Simulation summary

Crystal  Space group  Case  Theory  Remark  Result  expt.
Rh2CuN2Cl2  R3m  neutral copper on the rhodium site (site 2 of 2), 28-atom cell, μi = μi(pure element)  AM05  doubtful: it includes the strain energy of another functional's geometry  formation enthalpy 0.7 eV  -
ordered Ga0.2Al0.8Sb  Imm2  (100)-oriented surface, film 6.5 angstroms in thickness  r²SCAN  -  calculated direct gap Eg,dir 0.465 eV  Ga0.2Al0.8Sb (alloy, F-43m): band gap = 1.49 eV (300 K, cast ingot, p-type 8.6e17 to 2.8e18 cm-3, optical)
face-centered cubic tin  -  (110)-oriented surface, film 8.4 angstroms in thickness  r²SCAN  -  work function 4.1 eV  Sn (I41/amd): work function = 4.39 eV (mean of literature values)
orthorhombic magnesium silicon nitride  Pna21  (010)-oriented surface, film 16.2 angstroms in thickness  GGA-PBEsol  doubtful: the k-points may have missed a band edge, or a crossing of bands  VBM depth below vacuum 5.5 eV  -
Ga2NAs  R3m  (11-20)-oriented surface, film 5.4 angstroms in thickness  PBE+D3(BJ)  -  calculated band gap Eg 0.0 eV  -
Zr2Ta3  R-3m  (0001) surface, 14.6 Å film  GGA-PBEsol  -  E_surf 2.0 J m-2  -
antifluorite dirhodium phosphide  -  (111)-oriented surface, film 19.0 angstroms in thickness  GGA-PBEsol  -  E_surf 1.8 J m-2  -
Fe2AsI  -  tellurium replacing arsenic in a sheet, 11.1% Te doping  GGA-PBE  -  DOS near EF (about ±0.4 eV) 0.712 states/eV per atom; near-EF spin polarization -9.78 %; total magnetization of the cell 47.54 Bohr magnetons; largest atomic spin magnetic moment 2.621 Bohr magnetons  -
IrCo3  P-6m2  -  GGA-PBE  -  magnetization M 1.3 Bohr magnetons per atom  -
alpha-LiSiNO  -  (100)-oriented surface, film 5.2 angstroms in thickness  rev-vdW-DF2  doubtful: it includes the strain energy of another functional's geometry  E_surf 1.6 J m-2  -
TiGeO4  Cmmm  (100)-oriented surface, film 6.4 angstroms in thickness  r²SCAN+rVV10  -  conduction band minimum below the vacuum level 4.9 eV  -
chalcopyrite beryllium silicon nitride  I-42d  carbon replacing nitrogen, site fraction 1/16  GGA-PBEsol  -  unit-cell parameter a 4.063 Å; c 8.179 Å; doped-site bond distance d_avg, averaged over the 4 nearest neighbours 1.823 Å; ΔV_atom/V_atom 1.171 %  -
HfO2 (hafnium oxide)  Pca21  (100)-oriented surface, film 10.4 angstroms in thickness  GGA-PBE  -  conduction band minimum below the vacuum level 2.9 eV  HfO2 (phase not stated): electron affinity = 2.7 eV
Pt3TeS3Se2  Cm  neutral sulfur on the selenium site (site 1 of 2), 27-atom cell, μi = μi(pure element)  PBE+D3(BJ)  -  formation enthalpy -0.1 eV  -
Al2Ga2N2AsP  Pm  -  BLYP  -  DOS near EF (about ±0.4 eV) 0.111 states/eV per atom  -
Ti2CN  R-3m  (11-20)-oriented surface, film 9.0 angstroms in thickness  GGA-PBEsol  -  work function 3.7 eV  -
ordered Mg0.5Zn0.5O  P4/mmm  (110)-oriented surface, film 8.6 angstroms in thickness  HSE  -  calculated band gap Eg 2.8 eV  Mg0.5Zn0.5O (alloy): band gap = 4.5 eV (film, metastable solid solution)
ordered Sc0.5In0.5N  P4/mmm  (110)-oriented surface, film 9.1 angstroms in thickness  HSE  -  calculated band gap Eg 1.0 eV  -
CdCl2 (cadmium chloride)  R-3m  2D sheet, N = 4 layers  LDA  -  conduction band minimum below the vacuum level 4.8 eV  -
InAl2N3 (indium aluminum nitride)  Cm  neutral indium vacancy (site 2 of 2), 36-atom host supercell  r²SCAN  -  total magnetization of the cell 3 Bohr magnetons; largest atomic spin magnetic moment 0.486 Bohr magnetons  -
NiCoGeSi  Pmm2  -  SevenNet-0 (machine-learned potential)  doubtful: it relaxed to a cell whose proportions differ from the given one's by over 8%; without LO-TO splitting  highest optical phonon frequency at Γ 370 1/cm  -
Ru4Ir  P-3m1  -  revPBE  -  DOS near EF (about ±0.4 eV) 0.880 states/eV per atom  -
LiScTe4  P21/c  Sb substituting for Te (next to 1 Li, 2 Sc and 1 Te), 1 in 16  GGA-PBEsol  doubtful: the moment doesn't fit the electron count, so bands are partly filled on this k-mesh  total magnetization of the cell 0.552 Bohr magnetons; largest atomic spin magnetic moment 0.095 Bohr magnetons  -
ordered Sn0.125Ge0.25Si0.625  Amm2  -  r²SCAN+rVV10  doubtful: it includes the strain energy of another functional's geometry  Ge3Si5–Sn3Si5 mixing energy (Amm2 endmembers as reference) 13.35 meV/atom  -
In2GaSb3 (indium gallium antimonide)  P3m1  zinc replacing indium (site 1 of 2), site fraction 1/8  PET-OMat-S (machine-learned potential)  -  substitution energy 0.2 eV  -
ordered Zr0.4Ti0.6N  R-3m  hafnium replacing zirconium, site fraction 1/8  GGA-PBEsol  -  unit-cell parameter a 3.076 Å; c 37.64 Å; doped-site bond distance d_avg, averaged over the 6 nearest neighbours 2.215 Å; ΔV_atom/V_atom -0.151 %  -
GeSiCSn  R3m  (11-20)-oriented surface, film 7.5 angstroms in thickness  GGA-PBEsol  -  VBM depth below vacuum 4.5 eV  -
TaW3  Fm-3m  -  LDA  -  unit-cell parameter a 6.315 Å; ρ 19.32 g cm⁻³; average nearest-neighbor distance 2.735 Å; separation of the closest pair of atoms 2.735 Å  -
K2CaC2O6  R-3m  Sr substituting for K, 12.5% Sr  LDA  -  calculated maximum bandgap in the neighbourhood of the Fermi energy 4.037 eV; calculated energy separation between the highest filled and lowest empty states 0.000 eV  -
intermetallic SrIn2  P63/mmc  (10-11)-oriented surface, film 7.6 angstroms in thickness  RPBE+D3  -  work function 3.3 eV  -
SbPO4  P21/m  -  LDA  -  hole eff. mass (directional harmonic avg.) 0.910 mₑ  -
HfSnO4 (hafnium tin oxide)  Pmma  nitrogen replacing oxygen (next to 1 Hf and 1 Sn), 12.5% N doping  r²SCAN  -  unit-cell parameter a 3.998 Å; unit cell dimension b 6.472 Å; c 9.362 Å; doped-site bond distance d_avg, averaged over the 2 nearest neighbours 2.029 Å; ΔV_atom/V_atom -0.715 %  -